We ran DFT-r2SCAN on LaMnCuGe2 (I-4m2) and found that its shear modulus is 58 GPa and its Young's modulus (Y) is 143 GPa.